First-principles data

compound & space group & case & functional & result \\
\hline
orthorhombic Cu2GeS3 (copper germanium sulfide) & Imm2 & - & DFT (LDA) & DOS near EF (about ±0.2 eV) 0.087 states/eV per atom \\
monoclinic SnIrTe4 & C2/m & +1.5% strain applied along the [001] axis & DFT (LDA) & DOS near EF (about ±0.2 eV) 0.419 states/eV per atom; energy difference ΔE with respect to the unstrained lattice 1.675 meV/atom; axial stress under uniaxial loading (tensile positive) 1.287 GPa \\
tetragonal MnHf4 & I4/m & - & DFT-r2SCAN & DOS near EF (about ±0.2 eV) 0.846 states/eV per atom \\
orthorhombic Ga2Au3B & Pmm2 & in the Ir3Ga2B lattice & DFT-PBEsol & DOS near EF (about ±0.2 eV) 0.297 states/eV per atom; orientationally averaged unscreened plasma frequency 6.059 eV; orientation-averaged ρλ product 11.47 10⁻¹⁶ Ω m² \\